DFT results

crystal & symmetry & method & result \\
\hline
LiMg$_2$ScSe$_4$ & P2/m, monoclinic & DFT (r2SCAN) & energy above hull 42 meV/atom; cohesive energy 4.00 eV/atom; density 4.24 g/cm³ \\
La$_4$ScAg & P4/mmm, tetragonal & DFT (r2SCAN) & absorption of a small sphere in water (400 to 700 nm) 19 μm²/μm³; absorption of a small sphere in water (700 to 1350 nm) 4.1 μm²/μm³ \\
Ti$_{10}$VSb$_5$ & I422, tetragonal & DFT (r2SCAN) & largest spin moment within a sphere 1.15 μB \\
La$_2$MgZn$_4$Si$_3$ & P$\bar{4}$m2, tetragonal & DFT (r2SCAN) & shear modulus 52.3 GPa; Young's modulus 129 GPa; Poisson ratio 0.23; density 5.60 g/cm³; hydrostatic bulk modulus 81.1 GPa; universal anisotropy index 0.23 \\
MgPt$_3$Si$_2$ & C2/m, monoclinic & DFT (r2SCAN) & nearest neighbours (Pt–Si) 2.30 Å; nearest neighbours (Mg–Pt) 2.87 Å \\
Er2CoSi2 & C2/m & DFT (r2SCAN) & colour CIELAB (L*) 72; colour CIELAB (a*) 0.00; colour CIELAB (b*) 2; colour CIELAB (C*) 2 \\
RbTlMn2Br8 & P-3 & r2SCAN+U+rVV10 & mean electron mass 0.63 m_e \\
SrAu$_2$Sb$_2$ & P4/nmm, tetragonal & r2SCAN+rVV10 & energy of formation -0.56 eV/atom \\
Na$_2$VBr$_2$Cl$_2$ & Cmmm, orthorhombic & r2SCAN+U+rVV10 & largest spin moment within a sphere 2.52 μB \\
Ba$_2$AuGa$_3$ & Fmmm, orthorhombic & DFT (r2SCAN) & elastic constant (C11) 76.6 GPa; elastic constant (C12) 27.3 GPa; elastic constant (C13) 34.4 GPa; elastic constant (C22) 65.4 GPa; elastic constant (C23) 28.2 GPa; elastic constant (C33) 77.4 GPa \\
SrRh$_6$SiAs$_3$ & P$\bar{6}$m2, hexagonal & DFT (r2SCAN) & plasma frequency 3.39 eV; rms Fermi velocity 3.84 ×10⁵ m/s; resistivity times mean free path 17.5 ×10⁻¹⁶ Ω m²; lowest plasma frequency 3.19 eV; highest plasma frequency 3.48 eV; resistivity times mean free path along best axis 16.6 ×10⁻¹⁶ Ω m² \\
TaCuAl$_2$ & P4/mmm, tetragonal & DFT (r2SCAN) & shear modulus 98.4 GPa; Young's modulus 244 GPa; Poisson ratio 0.24; density 8.44 g/cm³; hydrostatic bulk modulus 155 GPa; universal anisotropy index 0.07 \\
Y$_2$O$_2$Se & I4/mmm, tetragonal & DFT (r2SCAN) & nearest neighbours (Y–O) 2.22 Å; nearest neighbours (Y–Se) 3.30 Å \\
ScPdAl$_4$ & Cmcm, orthorhombic & DFT (r2SCAN) & bulk modulus 104 GPa \\
Fe$_2$In$_2$O$_7$ & Fd$\bar{3}$m, cubic & r2SCAN+U & bulk over shear modulus 3.73; longitudinal sound speed 6.51 km/s; transverse sound speed 2.90 km/s; mean sound speed 3.27 km/s; Debye temperature 440 K; minimum lattice thermal conductivity 1.4 W/(m K) \\
V$_6$GaAl & Amm2, orthorhombic & DFT (r2SCAN) & elastic constant (C11) 306 GPa; elastic constant (C12) 129 GPa; elastic constant (C13) 59.2 GPa; elastic constant (C22) 228 GPa; elastic constant (C23) 97.8 GPa; elastic constant (C33) 287 GPa \\
Sr3Cu2RuO9 & P-3m1 & r2SCAN+U & largest spin moment within a sphere 1.05 μB \\
Ca2Ge & Pnma & DFT (r2SCAN) & mean Bader basin volume (Ca) 16.4 Å³; mean Bader basin volume (Ge) 50.6 Å³ \\
NbVCAs & P6$_3$mc, hexagonal & DFT (r2SCAN) & electrons per atom (filled shells, Nb 4d) 4.2; electrons per atom (filled shells, V 3d) 3.9; band centre from the Fermi level (filled shells, V 3d) -2.90 eV; electrons per atom (filled shells, C 2p) 3.3; band centre from the Fermi level (filled shells, C 2p) -4.61 eV; electrons per atom (filled shells, As 4s) 1.6 \\
CoRh$_2$Al$_4$ & P4/mmm, tetragonal & DFT (r2SCAN) & unscreened plasma energy of free electrons 4.75 eV; least unscreened plasma energy over polarisations 3.77 eV; lowest plasmon 18.64 eV; plasmonic quality −ε1/ε2 at 633 nm 0.25; sunlight absorbed by an opaque piece 39 %; daylight through a 10 nm film 32 % \\
CsPtIO$_6$ & P312, trigonal & r2SCAN shifted to the HSE06 gap & refractive index at long wavelengths 1.94; electronic permittivity 3.76; refractive index at 589 nm 2.00; birefringence at long wavelengths 0.190; birefringence at 589 nm 0.224; Abbe number 22 \\
Co$_2$Ge$_3$O$_8$ & C2/m, monoclinic & r2SCAN+U & nearest neighbours (Ge–O) 1.85 Å; nearest neighbours (Co–O) 1.98 Å \\
InGaSn$_4$ & Immm, orthorhombic & DFT (r2SCAN) & quadrupole coupling size (Ga) 10.5 MHz; highest NQR line (Ga) 5.70 MHz; field gradient Vzz (Sn) -3.40 ×10²¹ V/m²; field gradient's asymmetry (Sn) 0.20 \\
CoAu$_2$InO$_6$ & C2/c, monoclinic & r2SCAN+U & hole mass (along b) 0.91 m_e; hole mass (at 12° from c) 6.5 m_e; hole mass (at 12° from the normal to the bc plane) 18 m_e \\